{"compound": "InGaSeTe", "space_group": "R3m", "system": "(0001) in-plane biaxial strain of +1.5%, no out-of-plane cell relaxation", "method": "PET-OMAD-S+D3(BJ) (machine-learned potential)", "lowest optical phonon at the zone centre (negative if imaginary) [cm⁻¹]": 28.57}
{"compound": "As2Se3", "system": "two-dimensional structure", "method": "vdW-DF2", "remark": "doubtful: it includes the strain energy of another functional's geometry", "energy of formation [eV/atom]": 0.2}
{"compound": "TiSi3O8", "space_group": "C2", "method": "DFT-LDA", "energy of formation [eV/atom]": -3.0}
{"compound": "CaZnO2", "space_group": "R-3m", "method": "DFT (r2SCAN)", "energy of formation [eV/atom]": -2.3}